formula & space group & case & method & remark & result & experimental value \\
\hline
BaSrPb₂O₆ & Cmmm, orthorhombic & - & r²SCAN & - & formation energy -1.9 eV/atom & - \\
chalcopyrite zinc silicon arsenide & - & in the ZnGeAs₂ lattice & PET-OMAD-S (machine-learned potential) & - & elastic constant C44 54.43 GPa; Poisson's ratio (Hill average) 0.207; longitudinal speed of sound in a polycrystal 5.051 km/s; transverse speed of sound in a polycrystal 3.071 km/s; elastic Debye temperature 358.2 K & unstrained ZnSiAs2 (chalcopyrite, I-42d): Debye temperature = 346.6 K (calorimetric, extrapolated to 0 K, heat capacity) \\
gallium(II) sulfide & - & freestanding sheet, +4.8% equibiaxial in-plane strain & PBEsol+D3(BJ) & - & lowest optical phonon at the zone centre (negative if imaginary) 70.01 cm⁻¹ & - \\
ZrO2 & P42/nmc & -4.5% biaxial strain in the (100) plane, other dimensions held & HSE06@PBE & - & calculated smallest direct gap 6.164 eV & ZrO2 (tetragonal, P42/nmc): smallest direct gap = 5.87 eV (film, nanostructure, 5 nm layers in Al2O3 nanolaminate, Al2O3 absorption subtracted, optical transmission and reflection) \\
Co4NiSi10 & C2/m & +1.6% uniaxial strain along [001], other dimensions held & optB88-vdW & - & density of states within about 0.4 eV of the Fermi level 0.299 states/eV per atom & - \\
Ti₂Sn₂S₅Te₃ & Pm, monoclinic & biaxial ε_∥ = -2.4%, (001) plane & DFT-LDA & - & density of states within about 0.4 eV of the Fermi level 0.364 states/eV per atom & - \\
MoSeTe & R3m, rhombohedral & [11̄00]–[0001] shear strain: +4.5% & PBE0@PBE & - & calculated smallest direct gap 2.564 eV & - \\
SnCdO₂ & I4mm, tetragonal & - & r²SCAN & doubtful: it includes the strain energy of another functional's geometry & energy relative to the Cm order with 100% unlike pairs 13.84 meV/atom & - \\